Simulation summary

At the r²SCAN+U level, LiTiVO4 in Imma shows a calculated lowest direct bandgap of 1.02 eV.

According to r²SCAN+rVV10, monoclinic sodium tin selenide Na2SnSe3 in C2/m has a magnetic moment of 0.00 μB/atom.

At the r²SCAN+rVV10 level, monoclinic francium tin bismuth telluride Fr4SnBi2Te in Cm shows a cell volume per atom of 58.4 Å³ per atom.

According to r²SCAN+D4, monoclinic C2N4S2 in C2/m has a volumetric mass density of 1.97 g/cm³ and a formation energy with respect to competing phases of 379 meV atom⁻¹.

According to r²SCAN+U, monoclinic lithium iron oxide Li2Fe4O7 in C2 has a magnetic moment of 0.00 μB/atom.

According to DFT-LDA, rhombohedral yttrium manganese selenide Y3Mn2Se2 in R-3m has a cell volume per atom of 19.9 Å³ per atom.

According to r²SCAN+U, triclinic sodium iron fluoride NaFeF4 in P-1 has a volumetric mass density of 3.25 g/cm³ and a formation energy with respect to competing phases of 52 meV atom⁻¹. As measured, NaFeF4 (NaNbO2F2 type, P21/c) has a density of 3.28 g/cm³ (single crystal, measured density).

At the G0W0@r²SCAN, before the exciton level, monazite-type CaSO4 shows a calculated fundamental gap from G0W0 without electron–hole interaction of 9.85 eV.

At the r2SCAN meta-GGA level, PtAuSn3Sb3 in P-1 shows a shear modulus μ of 41 GPa and an E of 104 GPa.

At the r2SCAN meta-GGA level, Heusler Co2HfSn in Fm-3m shows a shear modulus μ of 93 GPa and an E of 236 GPa.

According to r2SCAN meta-GGA, rhombohedral intermetallic Ti2Co4HgSn in R-3m has a highest magnetic moment on any atom of 1.46 Bohr magnetons, a magnetic polarization J of 0.00 T, an unsigned degree of spin polarisation at E_F of 0.0 % and an energy of the lowest non-ferromagnetic order relative to the ferromagnetic state of -55 meV per magnetic atom.

According to r2SCAN meta-GGA, monoclinic BaAuBO3 in C2/m has a magnetic moment of 0.00 μB/atom.

According to r2SCAN meta-GGA, Y2Pt3Al in Immm has a cell volume per atom of 19.5 Å³ per atom.

According to r2SCAN meta-GGA, monoclinic HgSeS2 in C2/c has a volumetric mass density of 5.56 g/cm³, a formation energy with respect to competing phases of 94 meV atom⁻¹ and an E_coh per atom of 2.26 eV per atom.

At the r2SCAN meta-GGA level, tetragonal intermetallic IrZnGa2 in P42/mnm shows a cell volume per atom of 17.5 Å³ per atom.

According to r²SCAN+U, Ba2CeMoO6 in P4/mnc has a ΔH_f of -3.05 eV per atom.

According to r²SCAN+D4, monoclinic Cl2O3 in P21 has a volumetric mass density of 2.17 g/cm³ and a formation energy with respect to competing phases of 227 meV atom⁻¹.

According to HSE06 hybrid DFT, monoclinic Pb2As2O7 in C2/m has a cell volume per atom of 16.8 Å³ per atom.

According to r²SCAN+D4, Ag3PS4 in Pmn21 has a volumetric mass density of 4.78 g/cm³ and a formation energy with respect to competing phases of -19 meV atom⁻¹.

According to r2SCAN meta-GGA, BaV2F6 in P63/mcm has a highest magnetic moment on any atom of 2.26 Bohr magnetons, a magnetic polarization J of 0.00 T and an energy of the lowest non-ferromagnetic order relative to the ferromagnetic state of -27 meV per magnetic atom.

At the r2SCAN meta-GGA level, trigonal hafnium iridium silicide HfIr3Si2 in P-3m1 shows a ΔH_f of -0.80 eV per atom.

At the GGA-PBE level, monoclinic potassium sodium oxide KNa5O3 in P21/m shows a ΔH_f of -1.14 eV per atom.

According to r2SCAN meta-GGA, LiNi3O4 in Pm-3m has a volumetric mass density of 6.06 g/cm³, a formation energy with respect to competing phases of 68 meV atom⁻¹, an E_coh per atom of 4.65 eV per atom and a DOS at the Fermi level of 0.28 per eV per atom.

At the r²SCAN+D4 level, triclinic NHCl4 in P-1 shows a cell volume per atom of 20.4 Å³ per atom.